Within DFT-r2SCAN, a neutral Cu vacancy in La2PdCuGe2 [P-6m2, #187] (24-atom cell) is found to have a mean outward relaxation of the nearest neighbours around the defect of 0.102 Å and a max. displacement of host atoms of 0.102 Å.

Within DFT-r2SCAN, a neutral Mg-on-Cu antisite (6-fold site) in MgCu2O4 [Imma, #74] (28-atom cell) (remark: doubtful) is found to have a mean outward relaxation of the nearest neighbours around the defect of 0.097 Å and a max. displacement of host atoms of 0.146 Å.

A neutral Br vacancy in Cs4H3Br [Pmmm, #47] (32-atom cell) was studied in DFT-r2SCAN, where its mean outward relaxation of the nearest neighbours around the defect equals -0.061 Å and its max. displacement of host atoms equals 0.100 Å.

Within r2SCAN+D3(BJ), a neutral S vacancy (site 3 of 4) in TaNb2WS8 [Imm2, #44] (24-atom cell) is found to have a mean outward relaxation of the nearest neighbours around the defect of 0.154 Å and a max. displacement of host atoms of 0.386 Å.

A neutral Pd vacancy in Zr3Pd2In [P4/mmm, #123] (24-atom cell) was studied in DFT-r2SCAN, where its mean outward relaxation of the nearest neighbours around the defect equals -0.028 Å and its max. displacement of host atoms equals 0.155 Å.

A neutral P vacancy in Sc4PS4 [I4/m, #87] (36-atom cell) was studied in DFT-r2SCAN, where its mean outward relaxation of the nearest neighbours around the defect equals 0.339 Å and its max. displacement of host atoms equals 0.343 Å.

A neutral Bi vacancy in Y4BiTe3 [Cmmm, #65] (32-atom cell) was studied in DFT-r2SCAN, where its mean outward relaxation of the nearest neighbours around the defect equals -0.395 Å and its max. displacement of host atoms equals 0.492 Å.

A neutral Zr vacancy (next to 4 Se and 2 Te) in Zr2Ti2Se5Te3 [P1, #1] (36-atom cell) was studied in rVV10, where its mean outward relaxation of the nearest neighbours around the defect equals -0.075 Å and its max. displacement of host atoms equals 0.309 Å.

A neutral S vacancy (site 1 of 3) in PdNb2S6 [C2/m, #12] (27-atom cell) was studied in r2SCAN+rVV10, where its mean outward relaxation of the nearest neighbours around the defect equals 0.114 Å and its max. displacement of host atoms equals 0.238 Å.

A neutral S vacancy in MnIn2S2Se2 [C2, #5] (35-atom cell) was studied in DFT-r2SCAN, where its mean outward relaxation of the nearest neighbours around the defect equals -0.145 Å and its max. displacement of host atoms equals 0.560 Å.

A neutral Te vacancy (next to 2 Cd and 2 Mg) in Mg2Cd3Se2Te3 [Imm2] (30-atom cell) was studied in DFT-r2SCAN, where its mean outward relaxation of the nearest neighbours around the defect equals -0.183 Å and its max. displacement of host atoms equals 0.837 Å.

Within DFT-PBEsol, a neutral Se vacancy (next to 4 Hg) in CdHg5Se2Te4 [Cm, #8] (36-atom cell) is found to have a mean outward relaxation of the nearest neighbours around the defect of -0.103 Å and a max. displacement of host atoms of 2.201 Å.

A neutral O vacancy (site 1 of 4) in Cu2NiSiO5 [C2/m, #12] (36-atom cell) was studied in DFT-r2SCAN, where its mean outward relaxation of the nearest neighbours around the defect equals -0.148 Å and its max. displacement of host atoms equals 0.424 Å.

A neutral Ni vacancy in Ni4AuGa3 [P4/mmm, #123] (32-atom cell) was studied in DFT-r2SCAN, where its mean outward relaxation of the nearest neighbours around the defect equals -0.025 Å and its max. displacement of host atoms equals 0.135 Å.

Within DFT-r2SCAN, a neutral Ag-on-Au antisite (site 3 of 4) in Au9Ag2Sn [P4/mmm, #123] (24-atom cell) is found to have a mean outward relaxation of the nearest neighbours around the defect of -0.001 Å and a max. displacement of host atoms of 0.017 Å.

A neutral Cu vacancy in BaCuO6I [P312, #149] (54-atom cell) was studied in DFT-r2SCAN, where its mean outward relaxation of the nearest neighbours around the defect equals 0.234 Å and its max. displacement of host atoms equals 0.325 Å.

Within DFT-r2SCAN, a neutral Ti vacancy (14-fold site) in Ti3InO [Cmcm, #63] (30-atom cell) is found to have a mean outward relaxation of the nearest neighbours around the defect of 0.018 Å and a max. displacement of host atoms of 0.129 Å.

A neutral Au vacancy in Mg4Sc5Au [P4/mmm, #123] (40-atom cell) was studied in DFT-r2SCAN, where its mean outward relaxation of the nearest neighbours around the defect equals -0.047 Å and its max. displacement of host atoms equals 0.054 Å.

Within r2SCAN+D3(BJ), a neutral Pb-on-I antisite (next to 1 Mn and 2 Pb) in PbMn2I6 [C2/m, #12] (36-atom cell) is found to have a mean outward relaxation of the nearest neighbours around the defect of -0.080 Å and a max. displacement of host atoms of 0.547 Å.

Within DFT-r2SCAN, a neutral Ca vacancy in CaSc4NiO8 [R3m, #160] (56-atom cell) is found to have a mean outward relaxation of the nearest neighbours around the defect of 0.044 Å and a max. displacement of host atoms of 0.262 Å.

A neutral Se vacancy (site 1 of 8) in Hf2ZrTiSe8 [P3m1, #156] (36-atom cell) was studied in r2SCAN+D3(BJ), where its mean outward relaxation of the nearest neighbours around the defect equals 0.302 Å and its max. displacement of host atoms equals 0.329 Å.

Within DFT-r2SCAN, a neutral Pt vacancy in Ba4PtPdBr2 [P2/m, #10] (32-atom cell) is found to have a mean outward relaxation of the nearest neighbours around the defect of 0.116 Å and a max. displacement of host atoms of 0.134 Å.

Within DFT-r2SCAN, a neutral Al vacancy (site 2 of 3) in Ga2Al4AsSb5 [Pmm2, #25] (24-atom cell) is found to have a mean outward relaxation of the nearest neighbours around the defect of -0.266 Å and a max. displacement of host atoms of 0.361 Å.

A neutral Si vacancy (6-fold site) in Co6ZrSi4 [P-6m2, #187] (33-atom cell) was studied in DFT-r2SCAN (remark: doubtful), where its mean outward relaxation of the nearest neighbours around the defect equals -0.086 Å and its max. displacement of host atoms equals 0.164 Å.

Within DFT-r2SCAN, a neutral Ti vacancy in NbTi2C3 [P-3m1, #164] (24-atom cell) is found to have a mean outward relaxation of the nearest neighbours around the defect of 0.067 Å and a max. displacement of host atoms of 0.075 Å.

A neutral Co-on-Ni antisite (site 1 of 3) in Co3Ni5 [P2/m, #10] (32-atom cell) was studied in DFT-r2SCAN, where its mean outward relaxation of the nearest neighbours around the defect equals 0.001 Å and its max. displacement of host atoms equals 0.019 Å.

A neutral Ir-on-Mo antisite in TaMoIr2Co4 [Amm2, #38] (32-atom cell) was studied in DFT-r2SCAN, where its mean outward relaxation of the nearest neighbours around the defect equals -0.009 Å and its max. displacement of host atoms equals 0.022 Å.

Within r2SCAN+D3(BJ), a neutral Se-on-W antisite (next to 6 S) in W3VS6Se2 [Imm2, #44] (24-atom cell) is found to have a mean outward relaxation of the nearest neighbours around the defect of 0.113 Å and a max. displacement of host atoms of 0.150 Å.

A neutral Cu vacancy in Y2ScNiCu2Al3 [Amm2, #38] (36-atom cell) was studied in DFT-r2SCAN, where its mean outward relaxation of the nearest neighbours around the defect equals 0.013 Å and its max. displacement of host atoms equals 0.160 Å.

A neutral W vacancy in NbW [P4/nmm] (32-atom cell) was studied in DFT-r2SCAN, where its mean outward relaxation of the nearest neighbours around the defect equals -0.057 Å and its max. displacement of host atoms equals 0.094 Å.

A neutral Mg vacancy (next to 2 S and 2 Se) in Mg3Pb3S4Se2 [C2, #5] (36-atom cell) was studied in DFT-r2SCAN, where its mean outward relaxation of the nearest neighbours around the defect equals 0.190 Å and its max. displacement of host atoms equals 0.436 Å.

A neutral In-on-Sn antisite in SrIn2SnO6 [R3] (40-atom cell) was studied in DFT-r2SCAN, where its mean outward relaxation of the nearest neighbours around the defect equals 0.078 Å and its max. displacement of host atoms equals 0.110 Å.